Within r2SCAN meta-GGA, the (041) surface of Be4Ga2Ge3SiN10 (C2) (remark: may be polar) is found to have a surface energy γ of 2.5 J/m2.

Al1 Cr1 N4 Zn3 (P1) was studied in r2SCAN meta-GGA, where its formation enthalpy equals -0.5 eV per atom.

Within r2SCAN meta-GGA, Ba1 P2 Zr1 (Pnma) is found to have a formation enthalpy of -1.4 eV per atom.

Within the RPA on a reaction (on r2SCAN's orbitals), As2 Hg1 S4 (P2_1/c) is found to have a RPA energy released on O2 uptake of 4.00 eV per molecule.

Fe8 Nb3 Sc1 (R3m) was studied in r2SCAN meta-GGA, where its largest atomic magnetic moment equals 2.56 μ_B, its saturation magnetisation μ_0M_s equals 1.13 T, its absolute value of the spin polarization at E_F equals 28 % and its magnetic energy difference ΔE = E_other − E_FM (lowest-energy other order) equals 11 meV per magnetic atom.

the MoSi2-type OsAl2(001) surface was studied in r2SCAN meta-GGA, where its E_vac − E_F equals 3.1 eV.

the Ag4 O5 Te1(101) surface (I4/m) was studied in r2SCAN meta-GGA (remark: may be polar), where its surface energy γ equals 0.8 J/m2.

N1 Ta4 (P-42_1m) was studied in r2SCAN meta-GGA, where its ρ equals 15.75 g/cm3, its energy relative to the most stable decomposition products equals 23 meV per atom, its cohesive energy of the solid equals 7.93 eV per atom and its N(E_F) equals 0.35 per eV per atom.

CaMg4Te5 (I-4) was studied in r2SCAN+rVV10 (remark: the crystal is unstable), where its energy required to release Te as the elemental solid equals 1.86 eV per Te atom.

Measurements on Mn (I-43m) find an ordered moment of 0.5 μB (α, for Mn, neutron diffraction). Within r2SCAN meta-GGA, elemental manganese (I-43m) is found to have a largest atomic magnetic moment of 3.93 μ_B, a saturation magnetisation μ_0M_s of 0.30 T and an absolute value of the spin polarization at E_F of 14 %.

Al1 Nb4 O10 (P4_2/mnm) was studied in r2SCAN meta-GGA, where its modulus of rigidity equals 107 GPa and its elastic modulus (E) equals 280 GPa.

Sn1 Ti2 Zn3 (Immm) was studied in r2SCAN meta-GGA, where its ρ equals 7.04 g/cm3, its energy relative to the most stable decomposition products equals 29 meV per atom, its cohesive energy of the solid equals 3.11 eV per atom and its N(E_F) equals 0.43 per eV per atom.